DFT results

Cs2Cu2CrTe4 (space group No. 12) was studied in LDA (remark: doubtful: it includes the strain energy of another functional's geometry), where its E_form equals -0.4 eV atom⁻¹.
Within PBEsol, SrLi2Pd (space group Cmcm) is found to have an E_form of -0.3 eV atom⁻¹.